Simulation summary

We ran r2SCAN on GeSe (space group #216) (remark: doubtful: it includes the strain energy of another functional's geometry) and found that its relative energy (rocksalt phase = 0) is 283.5 meV per atom.

We ran MACE-MPA-0+D3(BJ) (machine-learned potential) on ordered Ge0.5Si0.5C (space group #187) (+1.5% biaxial strain in the (0001) plane) and found that its average volume per atom is 15.7 Å³/atom.

We ran PBE on N7Sc6Y (space group #12) (+1% biaxial strain in the (010) plane) and found that its average volume per atom is 12.2 Å³/atom.

When S5SeTi2Zr (space group #156) is calculated with PBE+D3(BJ), the calculated bandgap energy is 0.00 eV.

Experimentally, O4SiZr (zircon, I41/amd) has a density of 4.69 g/cm³ (298 K). We ran PBE on O4SiZr (space group #164) and found that its density is 2.210 g/cm^3, its average nearest-neighbour interatomic distance is 1.757 angstrom and its lattice parameter along the a axis is 5.567 angstrom.

We ran PBE on ClLiNiO6 (space group #149) (+1% biaxial strain in the (11-20) plane) and found that its strain along the (11-20) plane normal is -0.373 %.

We ran PBEsol on CaHf2O6Pb (space group #25) (remark: doubtful) and found that its me* is 0.88 mₑ.

When CuRh (space group #166) is calculated with PBE, the average volume per atom is 13.2 Å³/atom.

When C2NbSi (space group #6) is calculated with PET-OMAD-S (machine-learned potential), the G_Hill is 71.24 GPa, the Hill Young's modulus EH is 190.9 GPa, the Poisson's ratio (Voigt–Reuss–Hill average) is 0.340, the polycrystalline longitudinal sound velocity is 7.709 km s⁻¹, the vt (polycrystal) is 3.797 km s⁻¹ and the elastic-constant Debye temperature TD is 551.6 K.

When As2CdGe (space group #38) is calculated with SevenNet-0 (machine-learned potential), the average volume per atom is 26.8 Å³/atom.

We ran PBEsol on ordered Cd0.25Zn0.75O (space group #8) (-1% biaxial strain in the (100) plane) and found that its longest Cd bond length in the first coordination shell is 2.182 angstrom and its strain along the (100) plane normal is 1.081 %.

When Fe2Si3 (space group #116) (on the lattice of Ru2Si3) is calculated with PBEsol (remark: doubtful: the gap is so narrow that the bands may be crossed or inverted), the calculated bandgap energy is 0.14 eV.